DFT results

crystal & symmetry & case & functional & remark & specific surface energy [J/m2] \\
\hline
trigonal Mg$_{6}$Pt$_{2}$Ag (10$\bar{1}$0) & P$\bar{3}$m1, trigonal & thickness t = 4.0 Å & PET-MAD-S 1.6 (machine-learned potential) & - & 0.95 \\
orthorhombic RbIO$_{3}$ (rubidium iodate) & Pmn2$_{1}$, orthorhombic & (100) facet, thickness t = 12.6 Å & r2SCAN & - & 0.24 \\
ZrAuGe2 & P4/nmm & (100) surface, 13.6 Å film & HSE06 & doubtful: it includes the strain energy of another functional's geometry & 1.46 \\
AuInTe2 & I-42m & (001) surface, 6.9 Å film & r2SCAN & - & 0.09 \\
VCr & Cmmm & (010) surface, 8.3 Å film & PET-MAD-S 1.6 (machine-learned potential) & - & 3.18 \\
hexagonal ZrCoZn (10$\bar{1}$0) & P$\bar{6}$2m, hexagonal & thickness t = 5.9 Å & PBEsol & - & 2.19 \\
trigonal Hf$_{2}$CN$_{4}$ (10$\bar{1}$1) & P$\bar{3}$m1, trigonal & thickness t = 14.2 Å & rMS-RPBEl & doubtful: it includes the strain energy of another functional's geometry & 0.79 \\
tetragonal BaPd$_{2}$P$_{4}$ (100) & I4/mmm, tetragonal & thickness t = 3.4 Å & HSE06 & doubtful: it includes the strain energy of another functional's geometry & 0.73 \\
cubic PtGeTe (001) & P2$_{1}$3, cubic & thickness t = 6.3 Å & r2SCAN & - & 0.75 \\
tetragonal SrYSb (001) & I4/mmm, tetragonal & thickness t = 8.6 Å & optPBE-vdW & doubtful: it includes the strain energy of another functional's geometry & 0.44 \\
CdHgS2 & Pmc21 & (010) surface, 7.2 Å film & WC & doubtful: it includes the strain energy of another functional's geometry & 0.22 \\
Ca3NiAl3Si2 & P-62m & (10-10) surface, 17.7 Å film & r2SCAN & - & 1.13 \\
cubic HfPdAgIn (110) & F$\bar{4}$3m, cubic & thickness t = 9.3 Å & PET-OMAD-S (machine-learned potential) & - & 1.33 \\
orthorhombic TiVO$_{4}$ (110) & Pmma, orthorhombic & thickness t = 6.6 Å & MACE-MPA-0 (machine-learned potential) & - & 0.95 \\
cubic MgLaYAl (110) & F$\bar{4}$3m, cubic & thickness t = 10.6 Å & PBEsol & - & 1.06 \\
rhombohedral Cd$_{4}$ZnSeTe$_{4}$ (11$\bar{2}$0) & R3m, rhombohedral & thickness t = 4.5 Å & r2SCAN & - & 0.23 \\
monoclinic Ba$_{2}$TaN$_{3}$ (001) & C2/c, monoclinic & thickness t = 19.7 Å & HSE06 & - & 0.69 \\
Ni5CuAl4 & P4/mmm & (110) surface, 8.1 Å film & SOGGA & doubtful: it includes the strain energy of another functional's geometry & 1.99 \\
Ca5RhPd4 & P4/mmm & (110) surface, 9.9 Å film & rev-vdW-DF2 & doubtful: it includes the strain energy of another functional's geometry & 0.96 \\
monoclinic Pd$_{5}$Au$_{2}$Zn$_{2}$ (010) & C2/m, monoclinic & thickness t = 7.9 Å & PBEsol & - & 1.63 \\
BaMn3As3 & P63/m & (0001) surface, 4.1 Å film & r2SCAN & doubtful & 0.58 \\
tetragonal TiFe$_{2}$In (110) & P4/mmm, tetragonal & thickness t = 6.4 Å & PBEsol & doubtful & 1.81 \\
CaY2Te3 & Immm & (010) surface, 12.2 Å film & mBEEF & doubtful: it includes the strain energy of another functional's geometry & 0.30 \\
orthorhombic PdAg$_{2}$ (001) & Pnma, orthorhombic & thickness t = 18.1 Å & BEEF-vdW & doubtful: it includes the strain energy of another functional's geometry & 0.94 \\
PdAu3Cu2In3 & P-62m & (10-10) surface, 19.8 Å film & r²SCAN+SOC & doubtful: it includes the strain energy of another functional's geometry & 1.02 \\
YPd2Au8 & C2/m & (100) surface, 7.2 Å film & r²SCAN+rVV10+SOC & doubtful: it includes the strain energy of another functional's geometry & 1.57 \\
tetragonal ScMo$_{2}$Al$_{4}$ (101) & I4/mmm, tetragonal & thickness t = 12.3 Å & HSE06 & doubtful: it includes the strain energy of another functional's geometry & 1.90 \\
monoclinic Mg$_{2}$GeSiO$_{6}$ (010) & P2$_{1}$/c, monoclinic & thickness t = 5.0 Å & r²SCAN+rVV10 & - & 1.55 \\
RuNiCuAl2 & I4mm & (110) surface, 6.3 Å film & AM05 & doubtful: it includes the strain energy of another functional's geometry & 2.28 \\
orthorhombic Nb$_{2}$Co$_{3}$Cu (010) & Ama2, orthorhombic & thickness t = 4.1 Å & MACE-MPA-0 (machine-learned potential) & - & 2.15 \\
tetragonal ZrV$_{2}$B$_{2}$ (100) & I4/mmm, tetragonal & thickness t = 10.2 Å & LDA & doubtful: it includes the strain energy of another functional's geometry & 3.46 \\
trigonal K$_{2}$Hg$_{2}$AsSb (11$\bar{2}$0) & P3m1, trigonal & thickness t = 7.0 Å & PBEsol & - & 0.37 \\